DFT results

amorphous In-Ga-Zn-O (In:Ga:Zn = 1:2:1), O atom (bonded to 1 In, 1 Ga and 2 Zn; 3.32 Å from the defect) at interstitial H (charge +1; as a hydroxyl; nearest metals In at 2.6 Å, Zn at 2.7 Å, In at 2.8 Å, Zn at 2.9 Å and In at 3.0 Å)
functional: r2SCAN
remark: not checked against measurements; a learned potential made the glass; without the cell's charged background, about 0.2 eV higher per unit of positive charge; with the core hole its sign may differ
O 1s XPS binding energy shift (initial-state approximation) referenced to the mean of all O sites in the defect-free film: 0.56 eV
change in the atom's initial-state O 1s binding energy on introducing the defect: 0.12 eV

amorphous In-Ga oxide (In:Ga = 2:1), O atom (bonded to 1 In and 2 Ga; 3.32 Å from the defect) at interstitial H (charge -1; as a hydroxyl; nearest metals Ga at 2.6 Å, In at 2.7 Å, In at 2.7 Å, In at 2.8 Å and Ga at 3.0 Å)
functional: r2SCAN
remark: not checked against measurements; a learned potential made the glass; it may ionize in a larger cell; metals trap two of the electrons, and in HSE06 such forms are almost never as stable as charge +1; without the cell's charged background, about 0.2 eV higher per unit of positive charge; with the core hole its sign may differ
O 1s XPS binding energy shift (initial-state approximation) referenced to the mean of all O sites in the defect-free film: -0.21 eV
change in the atom's initial-state O 1s binding energy on introducing the defect: 0.37 eV

indium gallium oxide (amorphous, 1 In per 2 Ga), O atom (bonded to 3 Ga; 3.68 Å from the defect) at interstitial H (charge -1; as a hydroxyl; nearest metals Ga at 2.4 Å, Ga at 2.5 Å, Ga at 2.5 Å, In at 2.9 Å and Ga at 3.2 Å)
functional: r2SCAN
remark: not checked against measurements; a learned potential made the glass; metals trap two of the electrons, and in HSE06 such forms are almost never as stable as charge +1; without the cell's charged background, about 0.2 eV higher per unit of positive charge; with the core hole its sign may differ
O 1s XPS binding energy shift (initial-state approximation) referenced to the mean of all O sites in the defect-free film: 0.54 eV
change in the atom's initial-state O 1s binding energy on introducing the defect: 0.15 eV

amorphous In-Ga-Zn-O (In:Ga:Zn = 2:1:3), O atom (bonded to 2 In and 2 Zn; to 2 In and 1 Zn without the defect; 2.64 Å from the defect) at an O vacancy holding two H (charge 0; as two H on metals; the missing O was bonded to 4 In; nearest metals In at 2.2 Å, In at 2.3 Å, In at 2.4 Å, In at 2.8 Å and Zn at 3.0 Å)
functional: r2SCAN
remark: not checked against measurements; a learned potential made the glass; with the core hole its sign may differ
O 1s XPS binding energy shift (initial-state approximation) referenced to the mean of all O sites in the defect-free film: -0.06 eV
change in the atom's initial-state O 1s binding energy on introducing the defect: 0.39 eV

gallium zinc oxide (amorphous, 1 Ga per 5 Zn), O atom (neighbours Ga at 1.87 Å (which has 4 O), Zn at 1.96 Å (4 O), Zn at 2.02 Å (3 O), Zn at 2.26 Å (4 O); 2.62 Å from the defect) at an O vacancy (charge 0; the missing O was bonded to 1 Ga and 2 Zn; nearest metals Ga at 1.5 Å, Zn at 1.5 Å, Zn at 1.8 Å, Ga at 3.1 Å and Zn at 3.2 Å)
functional: r2SCAN
remark: not checked against measurements; a learned potential made the glass; with the core hole its sign may differ
O 1s XPS binding energy shift (initial-state approximation) referenced to the mean of all O sites in the defect-free film: 0.21 eV
change in the atom's initial-state O 1s binding energy on introducing the defect: 0.21 eV

gallium zinc oxide (amorphous, 1 Ga per 2 Zn), O atom (bonded to 2 Ga and 1 Zn; to 2 Ga and 2 Zn without the defect; 2.46 Å from the defect) at an O vacancy (charge +2; the missing O was bonded to 2 Ga and 2 Zn; nearest metals Zn at 2.1 Å, Ga at 2.5 Å, Ga at 2.6 Å, Ga at 2.6 Å and Zn at 2.7 Å)
functional: r2SCAN
remark: not checked against measurements; a learned potential made the glass; without the cell's charged background, about 0.2 eV higher per unit of positive charge; with the core hole its sign may differ
O 1s XPS binding energy shift (initial-state approximation) referenced to the mean of all O sites in the defect-free film: 0.10 eV
change in the atom's initial-state O 1s binding energy on introducing the defect: 0.09 eV